Task: estimate the r²SCAN+rVV10 result for an SnS-type monolayer of GeS (at +2% strain along the armchair axis with the other axis held, relaxed from a polar start) (remark: not checked against measurements).
Answer: 2D stress σ along the armchair direction (σ > 0 for tension) 0.36 N/m and in-plane 2D stress along zigzag (negative if compressive) 0.35 N/m